Relaxed structures from a DFT study of N on C's site at the C core of the Frank partial of vacancy type in SiC (P63mc)

They can include metastable forms and reference structures, such as a clean host or a free molecule. Learned potentials proposed many of the starting structures, and made any amorphous part.

The defect in the dipole's cell (C359NSi360, charge +1), relaxed in r2SCAN:
720
Lattice="15.9459 -19.0004 0.0069 16.0182 19.0004 0.1043 0 0 12.3107" pbc="T T T"
Si 19.472 -8.435 0.049
C 21.251 -8.998 0.052
C 14.195 -6.485 0.05
C 19.481 -6.547 0.072
Si 15.982 -5.929 0.069
Si 21.236 -5.868 0.075
C 16.03 -4.056 0.105
C 21.253 -4.001 0.095
C 10.711 -3.701 0.067
Si 17.796 -3.438 0.111
Si 12.55 -3.334 0.104
C 9.001 2.866 0.108
Si 21.248 3.991 0.147
C 10.698 5.578 0.101
Si 7.11 5.748 0.067
C 16.005 5.927 0.124
C 21.274 5.852 0.106
Si 12.459 6.376 0.126
Si 17.771 6.572 0.116
C 7.125 7.652 0.065
C 12.467 8.247 0.096
C 17.766 8.463 0.091
Si 10.659 8.68 0.085
Si 15.991 9.078 0.092
C 10.663 10.558 0.065
C 17.873 -1.564 0.151
C 12.692 -1.503 0.187
Si 10.983 -0.865 0.231
Si 16.135 -0.937 0.163
Si 21.359 -0.915 0.152
C 16.124 0.931 0.194
Si 14.393 1.545 0.215
Si 19.541 1.551 0.224
C 14.274 3.405 0.159
C 19.49 3.422 0.157
Si 10.72 3.738 0.172
Si 16.032 4.058 0.152
C 11.043 0.941 0.288
C 21.275 0.915 0.305
Si 9.214 1.02 0.403
Si 6.352 0.231 1.222
C 4.494 -0.355 1.343
C 25.257 0.46 1.344
C 8.001 -3.312 1.406
C 2.629 -2.901 1.443
Si 4.457 -2.306 1.417
Si 0.788 0.324 1.423
C 16.783 -16.753 1.468
C 18.617 -14.2 1.519
C 13.232 -14.037 1.499
Si 15.03 -13.488 1.512
Si 20.403 -13.517 1.548
C 15.041 -11.569 1.542
C 9.73 -11.097 1.517
Si 13.285 -10.821 1.536
C 7.945 -8.384 1.5
Si 11.513 -8.145 1.538
C 6.166 -5.671 1.476
Si 7.971 -5.222 1.462
Si 24.228 -1.105 1.539
C 30.893 -0.307 1.536
Si 27.185 0.531 1.478
C 6.356 2.288 1.475
Si 2.663 2.879 1.468
C 20.4 -11.589 1.574
Si 18.605 -10.996 1.562
C 18.597 -9.096 1.581
C 13.265 -8.928 1.554
C 23.926 -8.753 1.601
Si 16.828 -8.457 1.577
Si 22.118 -8.308 1.596
C 16.843 -6.566 1.604
C 22.118 -6.441 1.611
C 11.519 -6.261 1.556
Si 18.61 -5.938 1.614
Si 13.339 -5.831 1.591
Si 23.865 -5.713 1.601
C 18.646 -4.064 1.643
C 13.398 -3.979 1.638
C 23.844 -3.893 1.598
Si 20.397 -3.406 1.643
Si 9.819 -3.008 1.607
Si 25.497 -2.978 1.592
C 29.11 -2.935 1.565
C 27.365 2.52 1.561
Si 29.186 3.026 1.574
Si 8.038 3.31 1.632
Si 23.877 3.801 1.577
C 8.03 5.215 1.616
C 23.931 5.648 1.588
Si 25.753 6.005 1.6
Si 9.776 6.087 1.646
Si 20.415 6.51 1.643
C 9.799 7.968 1.622
Si 7.98 8.37 1.605
C 15.122 8.422 1.635
C 20.416 8.392 1.621
Si 23.994 8.725 1.608
Si 13.329 8.942 1.633
Si 18.655 9.079 1.625
C 13.318 10.839 1.607
C 18.641 10.976 1.606
Si 11.51 11.297 1.602
Si 22.203 11.417 1.602
Si 16.858 11.633 1.603
C 11.496 13.211 1.589
C 16.842 13.555 1.582
Si 13.217 14.087 1.58
Si 18.639 14.174 1.575
Si 14.972 16.755 1.553
Si 15.184 -3.419 1.651
C 15.279 -1.553 1.699
C 20.491 -1.545 1.684
Si 13.554 -0.919 1.727
Si 18.733 -0.938 1.695
Si 16.961 1.561 1.734
C 11.683 3.317 1.693
C 16.888 3.438 1.694
C 22.091 3.36 1.69
Si 13.411 3.995 1.705
Si 18.64 4.056 1.69
C 13.371 5.84 1.665
C 18.638 5.931 1.658
Si 15.127 6.539 1.661
C 9.956 -1.169 1.795
C 13.569 0.926 1.758
C 18.695 0.928 1.752
Si 11.833 1.502 1.814
Si 22.167 1.514 1.883
C 8.767 -0.064 2.046
C 7.286 -0.555 2.607
Si 24.478 1.276 2.83
Si 7.181 -2.509 2.9
Si 3.565 0.306 2.916
C 14.041 -16.692 3.003
Si 15.873 -16.097 3.013
C 15.913 -14.172 3.046
Si 12.381 -13.297 3.043
Si 8.847 -7.847 3.04
C 8.833 -5.946 3.018
Si 5.314 -4.946 3.007
C 5.347 -3 2.966
C 1.719 -0.324 2.952
C 28.059 -0.271 3.039
C 3.59 2.238 2.997
Si 5.405 2.91 3.026
Si 17.711 -13.555 3.062
C 17.716 -11.637 3.093
C 12.383 -11.382 3.07
Si 15.941 -10.969 3.087
Si 21.262 -10.886 3.122
Si 10.636 -10.567 3.06
C 15.935 -9.073 3.109
C 21.252 -8.999 3.13
C 10.6 -8.675 3.07
Si 14.177 -8.365 3.101
Si 19.472 -8.435 3.127
Si 24.797 -8.043 3.141
C 14.195 -6.486 3.128
C 19.481 -6.547 3.15
C 24.8 -6.173 3.139
Si 15.982 -5.93 3.146
Si 10.661 -5.569 3.095
Si 26.521 -5.27 3.134
C 10.709 -3.702 3.144
Si 22.991 -3.318 3.136
C 26.493 -3.34 3.128
Si 28.158 -2.334 3.099
C 23.155 -1.422 3.11
Si 29.96 0.355 3.072
C 24.697 3.094 3.094
Si 26.543 3.326 3.111
C 5.384 4.871 3.079
C 26.6 5.248 3.135
Si 7.115 5.746 3.145
Si 23.074 6.331 3.139
C 7.127 7.651 3.142
C 23.076 8.206 3.145
C 10.662 10.558 3.142
C 21.304 10.849 3.143
C 15.974 10.981 3.147
Si 14.174 11.552 3.143
Si 19.539 11.588 3.141
C 14.147 13.493 3.122
C 19.529 13.508 3.119
Si 15.929 14.188 3.117
C 15.904 16.117 3.095
Si 17.728 16.751 3.083
Si 21.236 -5.868 3.153
C 16.031 -4.058 3.183
C 21.253 -4.001 3.173
Si 17.796 -3.439 3.189
Si 12.55 -3.336 3.182
C 17.874 -1.565 3.229
Si 16.136 -0.937 3.24
Si 21.359 -0.915 3.229
C 8.99 2.864 3.196
C 14.292 3.408 3.241
C 19.489 3.422 3.234
Si 10.729 3.744 3.233
Si 21.248 3.991 3.224
Si 16.033 4.058 3.233
C 10.69 5.599 3.193
C 16.009 5.93 3.202
C 21.274 5.852 3.184
Si 12.457 6.376 3.2
Si 17.771 6.573 3.194
C 12.468 8.251 3.175
C 17.767 8.464 3.169
Si 10.659 8.678 3.164
Si 21.321 8.958 3.156
Si 15.992 9.08 3.17
C 12.692 -1.509 3.265
Si 10.982 -0.871 3.313
C 16.126 0.93 3.272
Si 14.393 1.548 3.288
Si 19.541 1.551 3.301
C 11.043 0.92 3.371
C 21.275 0.915 3.383
Si 9.221 1.024 3.479
Si 6.352 0.233 4.301
C 4.494 -0.355 4.421
C 25.257 0.46 4.422
C 16.784 -16.753 4.545
Si 7.97 -5.222 4.539
C 7.999 -3.313 4.484
C 2.629 -2.901 4.521
Si 4.457 -2.305 4.494
Si 0.789 0.324 4.501
Si 2.664 2.879 4.546
C 18.618 -14.2 4.597
C 13.232 -14.037 4.577
Si 15.03 -13.488 4.59
Si 20.404 -13.517 4.625
C 15.041 -11.569 4.62
C 9.73 -11.097 4.595
Si 18.606 -10.996 4.639
Si 13.285 -10.821 4.613
C 13.265 -8.928 4.632
C 7.945 -8.384 4.578
Si 11.513 -8.145 4.616
C 11.519 -6.261 4.634
C 6.166 -5.672 4.553
C 29.11 -2.935 4.643
Si 24.228 -1.105 4.616
C 30.893 -0.307 4.613
Si 27.185 0.531 4.555
C 6.351 2.287 4.557
C 27.365 2.52 4.639
Si 14.972 16.755 4.631
C 20.401 -11.589 4.652
C 18.597 -9.097 4.659
C 23.924 -8.751 4.679
Si 16.829 -8.457 4.655
Si 22.117 -8.307 4.674
C 16.844 -6.567 4.682
C 22.118 -6.44 4.688
Si 18.61 -5.938 4.692
Si 13.339 -5.831 4.669
Si 23.865 -5.713 4.679
C 18.646 -4.064 4.721
C 13.398 -3.981 4.716
C 23.844 -3.893 4.676
Si 15.184 -3.419 4.728
Si 20.397 -3.406 4.72
Si 9.817 -3.011 4.688
Si 25.497 -2.978 4.67
Si 29.186 3.026 4.651
Si 8.035 3.308 4.709
Si 23.876 3.801 4.654
C 8.029 5.216 4.696
C 23.931 5.648 4.666
C 13.371 5.84 4.741
C 18.639 5.932 4.736
Si 25.753 6.004 4.678
Si 9.774 6.095 4.725
Si 15.126 6.539 4.737
Si 20.415 6.51 4.721
C 9.797 7.976 4.706
Si 7.98 8.373 4.684
C 15.122 8.422 4.712
C 20.417 8.392 4.699
Si 23.994 8.725 4.686
Si 13.329 8.943 4.709
Si 18.656 9.079 4.703
C 13.318 10.839 4.686
C 18.642 10.977 4.684
Si 11.509 11.296 4.68
Si 22.203 11.417 4.679
Si 16.859 11.634 4.681
C 11.495 13.211 4.667
C 16.842 13.556 4.66
Si 13.217 14.087 4.658
Si 18.639 14.174 4.653
C 15.279 -1.553 4.777
C 20.491 -1.545 4.762
Si 13.553 -0.917 4.802
Si 18.734 -0.938 4.772
C 13.569 0.926 4.835
C 18.696 0.927 4.83
Si 16.962 1.561 4.81
C 11.681 3.319 4.783
C 16.894 3.438 4.774
C 22.09 3.36 4.768
Si 13.411 3.991 4.775
Si 18.642 4.057 4.769
C 9.951 -1.177 4.879
Si 11.831 1.504 4.885
Si 22.167 1.514 4.961
C 8.766 -0.067 5.124
C 7.284 -0.555 5.687
Si 24.478 1.276 5.908
C 5.347 -3.001 6.044
Si 7.18 -2.509 5.978
C 1.719 -0.324 6.03
Si 3.565 0.306 5.994
C 14.041 -16.692 6.081
Si 15.873 -16.097 6.09
C 15.913 -14.172 6.124
Si 17.711 -13.555 6.139
Si 12.381 -13.297 6.121
C 12.383 -11.382 6.148
Si 10.636 -10.567 6.137
C 10.6 -8.675 6.148
Si 8.847 -7.847 6.117
C 8.833 -5.946 6.096
Si 5.313 -4.946 6.084
C 28.059 -0.271 6.117
Si 29.96 0.356 6.149
C 3.589 2.238 6.077
Si 5.404 2.91 6.105
C 17.716 -11.637 6.171
Si 15.941 -10.969 6.164
Si 21.262 -10.886 6.2
C 15.935 -9.073 6.186
C 21.252 -8.999 6.208
Si 14.177 -8.365 6.179
Si 19.472 -8.435 6.204
Si 24.797 -8.043 6.218
C 14.195 -6.486 6.206
C 19.481 -6.547 6.228
C 24.8 -6.173 6.216
Si 15.982 -5.93 6.224
Si 21.236 -5.868 6.231
Si 10.661 -5.57 6.173
Si 26.521 -5.27 6.212
C 10.71 -3.702 6.224
Si 22.991 -3.318 6.214
C 26.494 -3.34 6.205
Si 28.158 -2.334 6.177
C 23.155 -1.422 6.188
C 24.697 3.094 6.172
Si 26.543 3.325 6.188
C 5.384 4.871 6.158
C 26.6 5.248 6.212
Si 7.115 5.746 6.221
Si 23.074 6.331 6.217
C 7.127 7.651 6.221
C 23.076 8.206 6.223
C 17.767 8.464 6.247
Si 10.659 8.678 6.243
Si 21.321 8.958 6.234
Si 15.992 9.08 6.246
C 10.662 10.558 6.222
C 21.304 10.849 6.221
C 15.974 10.981 6.225
Si 14.174 11.552 6.22
Si 19.539 11.587 6.219
C 14.147 13.493 6.2
C 19.529 13.508 6.197
Si 15.929 14.188 6.195
C 15.904 16.117 6.173
Si 17.728 16.751 6.161
C 16.031 -4.059 6.261
C 21.253 -4.001 6.251
Si 17.796 -3.439 6.266
Si 12.55 -3.336 6.259
C 17.874 -1.565 6.307
C 12.692 -1.509 6.342
Si 16.136 -0.937 6.317
Si 21.359 -0.915 6.307
C 16.126 0.93 6.349
C 8.991 2.864 6.277
C 14.293 3.408 6.319
C 19.489 3.422 6.314
Si 10.729 3.744 6.308
Si 21.248 3.991 6.303
Si 16.033 4.058 6.308
C 10.69 5.599 6.274
C 16.009 5.93 6.279
C 21.274 5.852 6.262
Si 12.457 6.376 6.273
Si 17.771 6.573 6.271
C 12.468 8.251 6.253
Si 10.982 -0.871 6.388
C 11.043 0.92 6.449
Si 14.394 1.548 6.361
Si 19.541 1.551 6.379
C 21.276 0.916 6.461
Si 9.222 1.024 6.554
Si 6.353 0.231 7.378
C 4.494 -0.355 7.499
C 25.257 0.46 7.499
C 16.783 -16.753 7.623
C 6.167 -5.671 7.631
Si 7.971 -5.221 7.617
C 8.001 -3.311 7.562
C 2.629 -2.901 7.598
Si 4.457 -2.305 7.572
Si 0.788 0.324 7.579
Si 27.185 0.531 7.633
C 6.354 2.288 7.638
Si 2.663 2.879 7.623
C 18.617 -14.2 7.675
C 13.232 -14.037 7.655
Si 15.03 -13.488 7.667
Si 20.403 -13.517 7.703
C 15.041 -11.569 7.697
C 20.4 -11.589 7.729
C 9.73 -11.096 7.673
Si 18.605 -10.996 7.717
Si 13.285 -10.821 7.691
C 18.597 -9.096 7.737
C 13.265 -8.928 7.71
Si 16.828 -8.457 7.733
C 7.945 -8.384 7.656
Si 11.513 -8.145 7.694
C 11.52 -6.261 7.712
Si 13.339 -5.831 7.747
Si 25.498 -2.978 7.747
C 29.11 -2.935 7.721
Si 24.228 -1.105 7.694
C 30.893 -0.307 7.691
C 27.365 2.52 7.717
Si 29.187 3.026 7.729
Si 23.877 3.801 7.732
C 23.931 5.648 7.743
C 11.496 13.211 7.744
C 16.842 13.555 7.738
Si 13.217 14.088 7.736
Si 18.639 14.174 7.731
Si 14.972 16.755 7.708
C 23.925 -8.753 7.756
Si 22.118 -8.308 7.751
C 16.843 -6.567 7.76
C 22.118 -6.44 7.766
Si 18.61 -5.938 7.77
Si 23.865 -5.713 7.756
C 18.646 -4.064 7.799
C 13.398 -3.979 7.795
C 23.844 -3.893 7.753
Si 15.184 -3.419 7.805
Si 20.397 -3.406 7.798
Si 9.819 -3.008 7.766
C 20.491 -1.545 7.84
Si 18.733 -0.938 7.85
Si 8.036 3.31 7.786
C 22.091 3.36 7.846
Si 13.413 3.994 7.845
Si 18.64 4.056 7.848
C 8.03 5.215 7.777
C 13.37 5.839 7.818
C 18.638 5.931 7.814
Si 25.753 6.005 7.756
Si 9.775 6.087 7.803
Si 15.127 6.539 7.812
Si 20.415 6.51 7.799
C 9.798 7.969 7.791
Si 7.98 8.37 7.763
C 15.122 8.421 7.79
C 20.416 8.392 7.777
Si 23.994 8.725 7.763
Si 13.329 8.942 7.786
Si 18.655 9.079 7.781
C 13.318 10.838 7.764
C 18.641 10.976 7.762
Si 11.51 11.297 7.757
Si 22.203 11.417 7.757
Si 16.858 11.634 7.759
C 15.279 -1.553 7.854
Si 13.554 -0.919 7.877
C 13.57 0.925 7.911
C 18.695 0.928 7.908
Si 16.961 1.561 7.887
C 11.684 3.317 7.874
C 16.888 3.438 7.854
C 9.956 -1.17 7.962
Si 11.834 1.501 7.956
Si 22.167 1.514 8.039
C 8.768 -0.064 8.203
C 7.284 -0.555 8.766
Si 24.478 1.276 8.986
C 5.347 -3.001 9.122
Si 7.181 -2.509 9.056
C 1.719 -0.324 9.108
Si 3.565 0.306 9.071
C 14.04 -16.692 9.159
Si 15.872 -16.097 9.168
C 15.913 -14.172 9.202
Si 17.71 -13.555 9.217
Si 12.381 -13.297 9.198
C 17.716 -11.637 9.249
C 12.383 -11.382 9.225
Si 15.94 -10.969 9.242
Si 10.637 -10.567 9.215
C 10.6 -8.675 9.226
Si 8.847 -7.847 9.195
C 8.834 -5.945 9.174
Si 5.314 -4.946 9.162
C 28.059 -0.271 9.194
Si 29.96 0.356 9.227
C 3.588 2.238 9.154
Si 5.401 2.911 9.182
C 24.697 3.093 9.249
C 5.381 4.872 9.235
Si 17.728 16.751 9.239
Si 21.26 -10.885 9.277
C 15.934 -9.073 9.264
C 21.251 -8.998 9.285
Si 14.177 -8.365 9.256
Si 19.472 -8.435 9.282
Si 24.797 -8.043 9.296
C 14.195 -6.485 9.284
C 19.481 -6.547 9.305
C 24.8 -6.173 9.294
Si 15.982 -5.929 9.302
Si 21.236 -5.868 9.308
Si 10.662 -5.57 9.25
Si 26.521 -5.269 9.29
C 16.03 -4.057 9.34
C 21.253 -4.001 9.328
C 10.711 -3.702 9.301
Si 17.796 -3.439 9.344
Si 12.549 -3.333 9.337
Si 22.991 -3.318 9.292
C 26.494 -3.34 9.283
Si 28.158 -2.334 9.255
C 23.155 -1.422 9.266
Si 26.543 3.325 9.266
C 26.6 5.248 9.29
Si 7.11 5.748 9.299
C 21.274 5.852 9.34
Si 23.074 6.331 9.294
Si 12.458 6.375 9.348
Si 17.77 6.572 9.349
C 7.124 7.652 9.298
C 12.467 8.247 9.332
C 23.076 8.206 9.301
C 17.766 8.463 9.325
Si 10.658 8.68 9.322
Si 21.321 8.958 9.311
Si 15.991 9.078 9.324
C 10.663 10.558 9.299
C 21.304 10.849 9.298
C 15.973 10.979 9.303
Si 14.175 11.552 9.298
Si 19.539 11.587 9.296
C 14.147 13.492 9.278
C 19.53 13.508 9.274
Si 15.929 14.188 9.273
C 15.904 16.117 9.25
C 17.873 -1.564 9.385
C 12.691 -1.502 9.421
Si 16.136 -0.937 9.394
Si 21.359 -0.915 9.385
C 16.125 0.931 9.428
Si 14.394 1.544 9.435
C 8.999 2.866 9.366
C 14.274 3.404 9.401
C 19.49 3.422 9.391
Si 10.719 3.738 9.369
Si 21.248 3.991 9.38
Si 16.032 4.057 9.389
C 10.697 5.58 9.366
C 16.005 5.927 9.357
Si 10.983 -0.862 9.47
C 11.042 0.944 9.533
C 21.275 0.915 9.539
Si 19.541 1.551 9.457
Si 9.213 1.02 9.638
Si 6.35 0.23 10.455
C 8.001 -3.312 10.64
Si 4.457 -2.306 10.65
C 4.493 -0.355 10.577
C 25.257 0.46 10.577
C 16.783 -16.753 10.701
C 13.232 -14.037 10.732
Si 15.03 -13.488 10.745
C 7.945 -8.384 10.734
C 6.166 -5.671 10.709
Si 7.971 -5.222 10.695
C 2.629 -2.901 10.676
Si 0.788 0.324 10.656
Si 27.185 0.53 10.711
C 6.352 2.289 10.712
Si 2.662 2.879 10.701
C 18.617 -14.2 10.752
Si 20.402 -13.517 10.781
C 15.041 -11.569 10.775
C 20.4 -11.589 10.807
C 9.73 -11.097 10.75
Si 18.605 -10.996 10.795
Si 13.285 -10.821 10.769
C 18.597 -9.096 10.814
C 13.265 -8.928 10.787
C 23.925 -8.751 10.834
Si 16.828 -8.457 10.81
Si 22.117 -8.307 10.829
Si 11.514 -8.145 10.771
C 16.844 -6.567 10.837
C 22.118 -6.44 10.844
C 11.52 -6.261 10.789
Si 18.61 -5.938 10.848
Si 13.34 -5.83 10.825
Si 23.865 -5.713 10.834
C 23.844 -3.893 10.831
Si 9.818 -3.009 10.842
Si 25.498 -2.979 10.825
C 29.11 -2.935 10.799
Si 24.228 -1.105 10.772
C 30.893 -0.307 10.769
C 27.365 2.52 10.794
Si 29.186 3.026 10.807
Si 23.877 3.801 10.81
C 23.931 5.648 10.821
Si 25.753 6.004 10.833
Si 7.977 8.373 10.839
Si 23.994 8.725 10.841
C 13.318 10.838 10.841
C 18.641 10.976 10.839
Si 11.51 11.298 10.835
Si 22.203 11.417 10.835
Si 16.859 11.634 10.837
C 11.496 13.211 10.822
C 16.842 13.555 10.815
Si 13.217 14.088 10.813
Si 18.639 14.174 10.808
Si 14.972 16.755 10.786
C 18.646 -4.064 10.876
C 13.398 -3.977 10.872
Si 15.182 -3.416 10.883
Si 20.397 -3.406 10.876
C 15.275 -1.546 10.932
C 20.491 -1.545 10.918
Si 18.733 -0.938 10.928
Si 8.026 3.314 10.865
N 11.682 3.3 10.944
C 16.89 3.438 10.93
C 22.091 3.36 10.924
Si 13.433 3.99 10.931
Si 18.642 4.056 10.925
C 8.025 5.218 10.852
C 13.353 5.82 10.897
C 18.638 5.931 10.892
Si 9.766 6.096 10.88
Si 15.126 6.533 10.892
Si 20.415 6.51 10.876
C 9.796 7.973 10.862
C 15.118 8.416 10.868
C 20.416 8.392 10.854
Si 13.328 8.942 10.864
Si 18.655 9.078 10.858
C 9.954 -1.172 11.033
Si 13.549 -0.915 10.957
C 13.562 0.945 10.99
C 18.695 0.928 10.985
Si 11.828 1.486 11.042
Si 16.961 1.561 10.966
Si 22.168 1.514 11.116
C 8.765 -0.066 11.281
C 7.284 -0.556 11.842
Si 7.18 -2.51 12.133
Si 3.565 0.307 12.149
Si 24.478 1.275 12.063
C 14.04 -16.692 12.236
Si 15.872 -16.097 12.245
Si 5.313 -4.947 12.24
C 5.347 -3.001 12.199
C 1.719 -0.324 12.185
C 3.588 2.238 12.231
C 15.913 -14.172 12.279
Si 17.71 -13.555 12.295
Si 12.381 -13.297 12.276
C 17.716 -11.637 12.326
C 12.383 -11.382 12.303
Si 15.94 -10.969 12.32
Si 10.637 -10.567 12.292
C 15.934 -9.073 12.342
C 10.6 -8.674 12.303
Si 14.177 -8.365 12.334
Si 8.847 -7.847 12.273
C 8.834 -5.945 12.251
Si 10.662 -5.569 12.328
Si 28.158 -2.334 12.333
C 23.155 -1.422 12.343
C 28.059 -0.271 12.272
Si 29.96 0.355 12.305
Si 5.401 2.911 12.26
C 24.697 3.093 12.327
Si 26.543 3.325 12.344
C 5.382 4.872 12.313
C 15.904 16.117 12.328
Si 17.728 16.751 12.316
Si 21.26 -10.885 12.355
Si 24.797 -8.043 12.374
C 24.8 -6.173 12.372
Si 26.521 -5.27 12.367
Si 22.991 -3.318 12.369
C 26.494 -3.34 12.361
C 26.6 5.248 12.368
Si 23.074 6.331 12.372
C 23.076 8.206 12.378
Si 21.321 8.958 12.389
C 21.304 10.849 12.376
C 15.973 10.979 12.379
Si 14.174 11.552 12.375
Si 19.539 11.587 12.374
C 14.147 13.492 12.355
C 19.529 13.508 12.352
Si 15.929 14.188 12.35
